Computed values

r2SCAN run on ZnCu4Ni7 in P-1 finished: plasma frequency ω_p = 5.00 eV, r.m.s. Fermi speed = 3.35 ×10⁵ m/s, ρ_0λ product = 10.0 ×10⁻¹⁶ Ω m², smallest principal plasma frequency = 4.83 eV, max. plasma freq. = 5.27 eV, figure of merit ρλ along the optimal transport axis = 8.49 ×10⁻¹⁶ Ω m²
r2SCAN run on In3Ga13 in Pmm2 finished: plasma frequency ω_p = 7.39 eV, r.m.s. Fermi speed = 10.5 ×10⁵ m/s, ρ_0λ product = 10.1 ×10⁻¹⁶ Ω m², smallest principal plasma frequency = 6.87 eV, max. plasma freq. = 7.92 eV, figure of merit ρλ along the optimal transport axis = 8.81 ×10⁻¹⁶ Ω m²
r2SCAN run on Al3AgSc3Si2 in P-62m finished: plasma frequency ω_p = 3.39 eV, r.m.s. Fermi speed = 3.77 ×10⁵ m/s, ρ_0λ product = 17.3 ×10⁻¹⁶ Ω m², smallest principal plasma frequency = 2.30 eV, max. plasma freq. = 3.83 eV, figure of merit ρλ along the optimal transport axis = 13.8 ×10⁻¹⁶ Ω m²
r2SCAN run on IrSc2Ge3 in Cm finished: plasma frequency ω_p = 3.26 eV, r.m.s. Fermi speed = 3.84 ×10⁵ m/s, ρ_0λ product = 18.9 ×10⁻¹⁶ Ω m², smallest principal plasma frequency = 2.86 eV, max. plasma freq. = 3.76 eV, figure of merit ρλ along the optimal transport axis = 14.8 ×10⁻¹⁶ Ω m²
r2SCAN run on CuCa2 in Pnma finished: plasma frequency ω_p = 3.08 eV, r.m.s. Fermi speed = 3.74 ×10⁵ m/s, ρ_0λ product = 20.9 ×10⁻¹⁶ Ω m², smallest principal plasma frequency = 2.71 eV, max. plasma freq. = 3.32 eV, figure of merit ρλ along the optimal transport axis = 19.3 ×10⁻¹⁶ Ω m²
r²SCAN+rVV10 run on Y6Ge3TeSe2 in C2/m finished: plasma frequency ω_p = 1.91 eV, r.m.s. Fermi speed = 5.45 ×10⁵ m/s, ρ_0λ product = 76.4 ×10⁻¹⁶ Ω m², smallest principal plasma frequency = 1.74 eV, max. plasma freq. = 2.02 eV, figure of merit ρλ along the optimal transport axis = 69.0 ×10⁻¹⁶ Ω m²
r2SCAN run on Al2Th2C3 in Pnnm finished: plasma frequency ω_p = 0.47 eV, r.m.s. Fermi speed = 1.67 ×10⁵ m/s, ρ_0λ product = 401 ×10⁻¹⁶ Ω m², smallest principal plasma frequency = 0.29 eV, max. plasma freq. = 0.62 eV, figure of merit ρλ along the optimal transport axis = 259 ×10⁻¹⁶ Ω m²
r2SCAN run on IrNi2Nb in P4/mmm finished: plasma frequency ω_p = 3.00 eV, r.m.s. Fermi speed = 3.76 ×10⁵ m/s, ρ_0λ product = 25.5 ×10⁻¹⁶ Ω m², smallest principal plasma frequency = 3.00 eV, max. plasma freq. = 3.01 eV, figure of merit ρλ along the optimal transport axis = 24.3 ×10⁻¹⁶ Ω m²
r2SCAN run on Au3CuBa4 in Pmm2 finished: plasma frequency ω_p = 3.65 eV, r.m.s. Fermi speed = 4.90 ×10⁵ m/s, ρ_0λ product = 19.2 ×10⁻¹⁶ Ω m², smallest principal plasma frequency = 2.64 eV, max. plasma freq. = 4.42 eV, figure of merit ρλ along the optimal transport axis = 13.5 ×10⁻¹⁶ Ω m²
r2SCAN run on La4RhSn8 in Pmm2 finished: plasma frequency ω_p = 3.22 eV, r.m.s. Fermi speed = 4.75 ×10⁵ m/s, ρ_0λ product = 24.1 ×10⁻¹⁶ Ω m², smallest principal plasma frequency = 1.50 eV, max. plasma freq. = 4.07 eV, figure of merit ρλ along the optimal transport axis = 15.3 ×10⁻¹⁶ Ω m²
r2SCAN run on AlWSi in I4mm finished: plasma frequency ω_p = 3.84 eV, r.m.s. Fermi speed = 4.08 ×10⁵ m/s, ρ_0λ product = 14.4 ×10⁻¹⁶ Ω m², smallest principal plasma frequency = 3.03 eV, max. plasma freq. = 4.18 eV, figure of merit ρλ along the optimal transport axis = 12.2 ×10⁻¹⁶ Ω m²
r2SCAN run on Pt2RhSc5 in Pbam finished: plasma frequency ω_p = 2.34 eV, r.m.s. Fermi speed = 2.41 ×10⁵ m/s, ρ_0λ product = 23.8 ×10⁻¹⁶ Ω m², smallest principal plasma frequency = 2.04 eV, max. plasma freq. = 2.68 eV, figure of merit ρλ along the optimal transport axis = 20.4 ×10⁻¹⁶ Ω m²
r2SCAN run on In4AgPt2 in R-3m finished: plasma frequency ω_p = 6.01 eV, r.m.s. Fermi speed = 8.82 ×10⁵ m/s, ρ_0λ product = 12.7 ×10⁻¹⁶ Ω m², smallest principal plasma frequency = 4.51 eV, max. plasma freq. = 6.63 eV, figure of merit ρλ along the optimal transport axis = 10.9 ×10⁻¹⁶ Ω m²
r2SCAN run on MgCuGa2 in Cmcm finished: plasma frequency ω_p = 6.31 eV, r.m.s. Fermi speed = 11.2 ×10⁵ m/s, ρ_0λ product = 14.6 ×10⁻¹⁶ Ω m², smallest principal plasma frequency = 5.77 eV, max. plasma freq. = 7.15 eV, figure of merit ρλ along the optimal transport axis = 11.5 ×10⁻¹⁶ Ω m²
r2SCAN run on AlCa3N in Pm-3m finished: plasma frequency ω_p = 3.72 eV, r.m.s. Fermi speed = 4.54 ×10⁵ m/s, ρ_0λ product = 16.5 ×10⁻¹⁶ Ω m²
r2SCAN run on Ga3IrV12 in Pmmm finished: plasma frequency ω_p = 1.99 eV, r.m.s. Fermi speed = 1.36 ×10⁵ m/s, ρ_0λ product = 18.6 ×10⁻¹⁶ Ω m², smallest principal plasma frequency = 1.93 eV, max. plasma freq. = 2.02 eV, figure of merit ρλ along the optimal transport axis = 18.4 ×10⁻¹⁶ Ω m²